formula  method  static dielectric constant
isokite (CaMgPO4F)  PBEsol  17.4